DFT results

Task: estimate the LAK on r2SCAN geometries result for 3C-SiC (F-43m) with Sb on 6.25% of the Si sites (3.0×10²¹ cm⁻³) (periodic array of neutral dopants, at the undoped r2SCAN lattice, no spin-orbit coupling) (remark: not checked against measurements).
Answer: valence-band shift ΔEv relative to the undoped crystal, aligned at the host cores -0.114 eV, Bloch character retained by the valence band edge 97 %, projection of the VBM state onto Sb 3.3 %, host-core-aligned shift of the conduction band minimum (CBM) with doping -0.238 eV, spectral weight PKm(k) of the conduction band edge state 98 % and percentage contribution of antimony to the conduction band minimum (CBM) 14 %

Task: estimate the r2SCAN result for Sn-doped InP (F-43m, 7.3×10²⁰ cm⁻³, 3.7% of In sites substituted) (periodic array of neutral dopants, at the undoped r2SCAN+rVV10 lattice, no spin-orbit coupling) (remark: not checked against measurements).
Answer: valence-band shift ΔEv relative to the undoped crystal, aligned at the host cores -0.037 eV, Bloch character retained by the valence band edge 99 %, projection of the VBM state onto Sn 0.5 %, host-core-aligned shift of the conduction band minimum (CBM) with doping -0.158 eV, spectral weight PKm(k) of the conduction band edge state 84 % and percentage contribution of tin to the conduction band minimum (CBM) 7.8 %

Task: estimate the r2SCAN result for 4H-SiC (P63mc) with Sn on 1.56% of the Si sites (7.6×10²⁰ cm⁻³) (periodic array of neutral dopants, site beside 4 C (hexagonal), at the undoped r2SCAN lattice, site symmetry 3m, no spin-orbit coupling) (remark: not checked against measurements; another form is close in energy, and other methods may prefer it).
Answer: valence-band shift ΔEv relative to the undoped crystal, aligned at the host cores 0.009 eV, Bloch character retained by the valence band edge 96 %, projection of the VBM state onto Sn 1.5 %, host-core-aligned shift of the conduction band minimum (CBM) with doping 0.006 eV, spectral weight PKm(k) of the conduction band edge state 96 % and percentage contribution of tin to the conduction band minimum (CBM) 1.4 %

Q: What does r2SCAN give for phosphorus-doped 4H-SiC (P6_3mc) containing 1.3×10²¹ cm⁻³ of substitutional P_C (2.78% of that sublattice) (periodic array of neutral dopants, site beside 4 Si (hexagonal), at the undoped r2SCAN lattice, site symmetry 3m, no spin-orbit coupling) (remark: not checked against measurements; another form is close in energy, and other methods may prefer it)?
A: The valence-band shift ΔEv relative to the undoped crystal, aligned at the host cores is 0.004 eV, the Bloch character retained by the valence band edge is 97 %, the projection of the VBM state onto P is 5.0 %, the host-core-aligned shift of the conduction band minimum (CBM) with doping is -0.132 eV, the spectral weight PKm(k) of the conduction band edge state is 98 % and the percentage contribution of phosphorus to the conduction band minimum (CBM) is 2.9 %.

Task: estimate the LAK on r2SCAN geometries result for the monoclinic β polymorph of Ga2O3 (C2/m) with Ga-site Sn doping (site fraction 4.17%, dopant density 1.6×10²¹/cm³) (periodic array of neutral dopants, site beside 6 O, at the undoped r2SCAN lattice, site symmetry m, no spin-orbit coupling) (remark: not checked against measurements).
Answer: valence-band shift ΔEv relative to the undoped crystal, aligned at the host cores -0.064 eV, Bloch character retained by the valence band edge 96 %, projection of the VBM state onto Sn 0.0 %, host-core-aligned shift of the conduction band minimum (CBM) with doping -0.135 eV, spectral weight PKm(k) of the conduction band edge state 99 % and percentage contribution of tin to the conduction band minimum (CBM) 5.1 %

Q: What does TASK on r2SCAN geometries give for SnO2:P (P42/mnm, 6.25% of the Sn sublattice, [P] = 1.7×10²¹ cm⁻³) (periodic array of neutral dopants, at the undoped r2SCAN lattice, no spin-orbit coupling) (remark: not checked against measurements)?
A: The valence-band shift ΔEv relative to the undoped crystal, aligned at the host cores is 0.158 eV, the Bloch character retained by the valence band edge is 85 %, the projection of the VBM state onto P is 0.0 %, the host-core-aligned shift of the conduction band minimum (CBM) with doping is -0.377 eV, the spectral weight PKm(k) of the conduction band edge state is 95 % and the percentage contribution of phosphorus to the conduction band minimum (CBM) is 4.1 %.

Task: estimate the r2SCAN result for tellurium-doped 3C-SiC (F-43m) with [Te_C] = 4.5×10²⁰ cm⁻³ (0.926% of that sublattice) (periodic array of neutral dopants, at the undoped r2SCAN lattice, no spin-orbit coupling) (remark: not checked against measurements).
Answer: valence-band shift ΔEv relative to the undoped crystal, aligned at the host cores -0.001 eV, Bloch character retained by the valence band edge 97 %, projection of the VBM state onto Te 2.4 %, host-core-aligned shift of the conduction band minimum (CBM) with doping -0.091 eV, spectral weight PKm(k) of the conduction band edge state 98 % and percentage contribution of tellurium to the conduction band minimum (CBM) 1.8 %

Task: estimate the r2SCAN result for tantalum-doped P6₃mc ZnO with 2.08% substitution on the zinc sublattice (8.8×10²⁰ dopant atoms/cm³) (periodic array of neutral dopants, at the undoped r2SCAN lattice, site symmetry 3m, no spin-orbit coupling) (remark: not checked against measurements; its carriers are neither clearly free nor bound).
Answer: valence-band shift ΔEv relative to the undoped crystal, aligned at the host cores -0.036 eV, Bloch character retained by the valence band edge 82 % and projection of the VBM state onto Ta 0.1 %

Task: estimate the LAK on r2SCAN geometries result for Ta-doped In2O3 (Ia-3, 6.25% of In sites substituted, 1.9×10²¹ cm⁻³) (periodic array of neutral dopants, site beside 6 O, at the undoped r2SCAN lattice, site symmetry 2, no spin-orbit coupling) (remark: not checked against measurements; another form is close in energy, and other methods may prefer it; its carriers just fill a band of the ordered array, and might be free in a random alloy).
Answer: valence-band shift ΔEv relative to the undoped crystal, aligned at the host cores -0.182 eV, Bloch character retained by the valence band edge 83 %, projection of the VBM state onto Ta 0.2 %, host-core-aligned shift of the conduction band minimum (CBM) with doping 0.007 eV, spectral weight PKm(k) of the conduction band edge state 98 % and percentage contribution of tantalum to the conduction band minimum (CBM) 1.5 %

Task: estimate the LAK on r2SCAN geometries result for 4H-SiC (P63mc) with Bi on 6.25% of the Si sites (3.0×10²¹ cm⁻³) (periodic array of neutral dopants, site beside 4 C (quasi-cubic), at the undoped r2SCAN lattice, site symmetry 3m, no spin-orbit coupling) (remark: not checked against measurements; another form is close in energy, and other methods may prefer it; its carriers are neither clearly free nor bound).
Answer: valence-band shift ΔEv relative to the undoped crystal, aligned at the host cores 0.000 eV, Bloch character retained by the valence band edge 82 % and projection of the VBM state onto Bi 8.2 %

Q: What does LAK on r2SCAN geometries give for diamond (Fd-3m) with N_C defects at a concentration of 1.4×10²¹ cm⁻³ (site fraction 0.781%) (periodic array of neutral dopants, at the undoped r2SCAN lattice, site symmetry 3m, no spin-orbit coupling) (remark: not checked against measurements)?
A: The valence-band shift ΔEv relative to the undoped crystal, aligned at the host cores is -0.008 eV, the Bloch character retained by the valence band edge is 97 %, the projection of the VBM state onto N is 2.2 %, the VBM spin splitting (minority − majority) is 0.023 eV, the host-core-aligned shift of the conduction band minimum (CBM) with doping is -0.068 eV and the spectral weight PKm(k) of the conduction band edge state is 77 %.

Task: estimate the HSE06 on r2SCAN geometries result for SiGe (F-43m) with Al on 3.12% of the Ge sites (7.3×10²⁰ cm⁻³) (ordered alloy, periodic array of neutral dopants, at the undoped r2SCAN lattice, no spin-orbit coupling) (remark: not checked against measurements).
Answer: valence-band shift ΔEv relative to the undoped crystal, aligned at the host cores 0.117 eV, Bloch character retained by the valence band edge 97 %, projection of the VBM state onto Al 2.1 %, host-core-aligned shift of the conduction band minimum (CBM) with doping 0.046 eV, spectral weight PKm(k) of the conduction band edge state 99 % and percentage contribution of aluminum to the conduction band minimum (CBM) 0.7 %

Task: estimate the r2SCAN result for SnO2 (P42/mnm) with Ce on 4.17% of the Sn sites (1.1×10²¹ cm⁻³) (periodic array of neutral dopants, at the undoped r2SCAN lattice, no spin-orbit coupling) (remark: not checked against measurements).
Answer: valence-band shift ΔEv relative to the undoped crystal, aligned at the host cores -0.010 eV, Bloch character retained by the valence band edge 98 %, projection of the VBM state onto Ce 0.0 %, host-core-aligned shift of the conduction band minimum (CBM) with doping 0.252 eV, spectral weight PKm(k) of the conduction band edge state 89 % and percentage contribution of cerium to the conduction band minimum (CBM) 0.4 %

Task: estimate the LAK on r2SCAN+rVV10 geometries result for Mo-site-doped 2H-MoSe2 (P63/mmc) with an atomic ratio V/(Mo + V) of 2% (3.2×10²⁰ cm⁻³) (bulk layered crystal, periodic array of neutral dopants, at the undoped r2SCAN+rVV10 lattice, no spin-orbit coupling) (remark: not checked against measurements).
Answer: valence-band shift ΔEv relative to the undoped crystal, aligned at the host cores 0.050 eV, Bloch character retained by the valence band edge 95 %, projection of the VBM state onto V 4.3 %, host-core-aligned shift of the conduction band minimum (CBM) with doping 0.020 eV, spectral weight PKm(k) of the conduction band edge state 99 % and percentage contribution of vanadium to the conduction band minimum (CBM) 0.7 %

Q: What does TASK on r2SCAN geometries give for Ti-doped ZnO (P63mc, 6.25% of Zn sites substituted, 2.6×10²¹ cm⁻³) (periodic array of neutral dopants, at the undoped r2SCAN lattice, no spin-orbit coupling) (remark: not checked against measurements; dopant states pin the Fermi level, so the carrier count is an estimate)?
A: The valence-band shift ΔEv relative to the undoped crystal, aligned at the host cores is -0.025 eV, the Bloch character retained by the valence band edge is 75 %, the projection of the VBM state onto Ti is 0.2 %, the VBM spin splitting (minority − majority) is 0.001 eV, the host-core-aligned shift of the conduction band minimum (CBM) with doping is -0.038 eV and the spectral weight PKm(k) of the conduction band edge state is 96 %.

Task: estimate the TASK on r2SCAN+rVV10 geometries result for 2H-WSe2 (P63/mmc) with As on 1% of the Se sites (3.2×10²⁰ cm⁻³) (bulk layered crystal, periodic array of neutral dopants, at the undoped r2SCAN+rVV10 lattice, no spin-orbit coupling) (remark: not checked against measurements).
Answer: valence-band shift ΔEv relative to the undoped crystal, aligned at the host cores 0.049 eV, Bloch character retained by the valence band edge 96 %, projection of the VBM state onto As 1.6 %, host-core-aligned shift of the conduction band minimum (CBM) with doping 0.014 eV, spectral weight PKm(k) of the conduction band edge state 99 % and percentage contribution of arsenic to the conduction band minimum (CBM) 0.1 %

Q: What does TASK on r2SCAN geometries give for S-doped GaN (P63mc, 6.25% of N sites substituted, 2.7×10²¹ cm⁻³) (periodic array of neutral dopants, at the undoped r2SCAN lattice, no spin-orbit coupling) (remark: not checked against measurements; its carriers are neither clearly free nor bound)?
A: The valence-band shift ΔEv relative to the undoped crystal, aligned at the host cores is -0.033 eV, the Bloch character retained by the valence band edge is 93 % and the projection of the VBM state onto S is 8.4 %.

Task: estimate the TASK on r2SCAN geometries result for Be-doped InP (F-43m, 7.3×10²⁰ cm⁻³, 3.7% of In sites substituted) (periodic array of neutral dopants, at the undoped r2SCAN+rVV10 lattice, no spin-orbit coupling) (remark: not checked against measurements).
Answer: valence-band shift ΔEv relative to the undoped crystal, aligned at the host cores 0.043 eV, Bloch character retained by the valence band edge 98 %, projection of the VBM state onto Be 0.3 %, host-core-aligned shift of the conduction band minimum (CBM) with doping 0.051 eV, spectral weight PKm(k) of the conduction band edge state 99 % and percentage contribution of beryllium to the conduction band minimum (CBM) 0.7 %

Task: estimate the r2SCAN result for Sb-doped 3C-SiC (F-43m) with 6.25% of the C sites substituted (3.0×10²¹ cm⁻³) (periodic array of neutral dopants, at the undoped r2SCAN lattice, no spin-orbit coupling) (remark: not checked against measurements).
Answer: valence-band shift ΔEv relative to the undoped crystal, aligned at the host cores 0.620 eV, Bloch character retained by the valence band edge 55 %, projection of the VBM state onto Sb 30 %, host-core-aligned shift of the conduction band minimum (CBM) with doping -0.239 eV, spectral weight PKm(k) of the conduction band edge state 96 % and percentage contribution of antimony to the conduction band minimum (CBM) 8.0 %

Task: estimate the r2SCAN result for SnO2:Nb (P42/mnm, 4.17% of the Sn sublattice, [Nb] = 1.1×10²¹ cm⁻³) (periodic array of neutral dopants, at the undoped r2SCAN lattice, no spin-orbit coupling) (remark: not checked against measurements; dopant states pin the Fermi level, so the carrier count is an estimate).
Answer: valence-band shift ΔEv relative to the undoped crystal, aligned at the host cores -0.018 eV, Bloch character retained by the valence band edge 100 %, projection of the VBM state onto Nb 0.0 %, VBM spin splitting (minority − majority) -0.001 eV, host-core-aligned shift of the conduction band minimum (CBM) with doping 0.144 eV and spectral weight PKm(k) of the conduction band edge state 94 %

Task: estimate the LAK on r2SCAN+rVV10 geometries result for Se-site-doped 2H-WSe2 (P63/mmc) with an atomic ratio As/(Se + As) of 1.56% (5.0×10²⁰ cm⁻³) (bulk layered crystal, periodic array of neutral dopants, at the undoped r2SCAN+rVV10 lattice, no spin-orbit coupling) (remark: not checked against measurements).
Answer: valence-band shift ΔEv relative to the undoped crystal, aligned at the host cores 0.063 eV, Bloch character retained by the valence band edge 97 %, projection of the VBM state onto As 1.9 %, host-core-aligned shift of the conduction band minimum (CBM) with doping 0.023 eV, spectral weight PKm(k) of the conduction band edge state 99 % and percentage contribution of arsenic to the conduction band minimum (CBM) 0.2 %

Task: estimate the HSE06 on r2SCAN geometries result for aluminum-doped 4H-SiC (P6_3mc) containing 1.3×10²¹ cm⁻³ of substitutional Al_Si (2.78% of that sublattice) (periodic array of neutral dopants, site beside 4 C (hexagonal), at the undoped r2SCAN lattice, site symmetry 3m, no spin-orbit coupling) (remark: not checked against measurements; another form is close in energy, and other methods may prefer it).
Answer: valence-band shift ΔEv relative to the undoped crystal, aligned at the host cores 0.184 eV, Bloch character retained by the valence band edge 89 %, projection of the VBM state onto Al 2.5 %, host-core-aligned shift of the conduction band minimum (CBM) with doping 0.068 eV, spectral weight PKm(k) of the conduction band edge state 99 % and percentage contribution of aluminum to the conduction band minimum (CBM) 0.8 %

Q: What does HSE06 on r2SCAN geometries give for Sb-doped ZnO (P63mc, 6.25% of Zn sites substituted, 2.6×10²¹ cm⁻³) (periodic array of neutral dopants, at the undoped r2SCAN lattice, site symmetry 1, no spin-orbit coupling) (remark: not checked against measurements; another form is close in energy, and other methods may prefer it; its carriers are neither clearly free nor bound)?
A: The valence-band shift ΔEv relative to the undoped crystal, aligned at the host cores is -0.027 eV, the Bloch character retained by the valence band edge is 69 % and the projection of the VBM state onto Sb is 1.0 %.

Task: estimate the LAK on r2SCAN geometries result for SnO2 (P42/mnm) with F on 2.08% of the O sites (1.1×10²¹ cm⁻³) (periodic array of neutral dopants, at the undoped r2SCAN lattice, no spin-orbit coupling) (remark: not checked against measurements).
Answer: valence-band shift ΔEv relative to the undoped crystal, aligned at the host cores -0.045 eV, Bloch character retained by the valence band edge 97 %, projection of the VBM state onto F 0.1 %, host-core-aligned shift of the conduction band minimum (CBM) with doping -0.107 eV, spectral weight PKm(k) of the conduction band edge state 99 % and percentage contribution of fluorine to the conduction band minimum (CBM) 0.4 %